Calculated properties

According to r2SCAN+U+rVV10, CsKCoCl4 in P21/m, monoclinic has an energy above hull of 9 meV/atom and a density of 3.01 g/cm³.
At the DFT (r2SCAN) level, MgCuZn3 in Cmcm shows a reflectance (450 nm) of 78 %, a reflectance (550 nm) of 80 %, a reflectance (633 nm) of 79 % and a reflectance (650 nm) of 79 %.
According to r2SCAN shifted to the HSE06 gap, RaYb2F8 in C2/m has a refractive index at long wavelengths of 1.50, an electronic permittivity of 2.26, a refractive index at 589 nm of 1.51, a birefringence at long wavelengths of 0.013, a birefringence at 589 nm of 0.013 and a Abbe number of 150.
According to DFT (r2SCAN), γ''-NbNi3 has a reflectance (450 nm) of 63 %, a reflectance (550 nm) of 61 %, a reflectance (633 nm) of 59 % and a reflectance (650 nm) of 58 %.